Calculated properties

rMS-RPBEl predicts that a neutral vacancy on the antimony sublattice (V_Sb) (next to 2 B) in InB4Sb5 (space group Cm) (supercell size: 30 atoms, reference: pure elements) (remark: doubtful: it includes the strain energy of another functional's geometry) has a formation energy E_f of 0.28 eV.

HSE06 hybrid DFT predicts that a (100)-oriented tetragonal barium dioxide surface (20.8 Å thick layer) has a CBM depth below vacuum of 1.25 eV.

DD-r2SCANH predicts that Cd4Zn2S3Se3 (space group Cm) has a calculated widest DOS gap near the Fermi level E_F of 2.215 eV and a calculated HOMO-LUMO gap of 2.215 eV.

r2SCAN+SOC gives a (110)-oriented YAg8 surface (space group I4/mmm) (12.4 Å thick layer) a density of states within about 0.2 eV of the Fermi energy of 0.434 states/eV per atom.

r2SCAN meta-GGA predicts that a (11-20)-oriented BaCaS2 surface (space group P63/mmc) (4.2 Å thick layer) has a CBM depth below vacuum of 1.32 eV.

r2SCAN meta-GGA predicts that a (100)-oriented D0a TiCu3 surface (6.4 Å thick layer) has a density of states within about 0.2 eV of the Fermi energy of 0.970 states/eV per atom.

DFT-LDA gives Ga3NPSb (space group Imm2) a lowest zone-center optical phonon frequency (negative if imaginary) of 48.20 cm-1.

DFT-LDA predicts that an ultrathin sheet of ZrReS4 (space group C2/m) (2L) has a work function φ of 5.85 eV.